Task: estimate the DFT-r2SCAN result for Si in hcp Ru at the symmetric tilt grain boundary with boundary plane (112̄2) and rotation axis [11̄00] (solute on the Ru site 2.3 Å away from the interface plane, boundary area of 0.95 nm² per solute atom) (remark: this method missed its lab check).
Answer: E_seg vs. substitutional solute in bulk Ru (E_seg < 0: segregation favored) -0.08 eV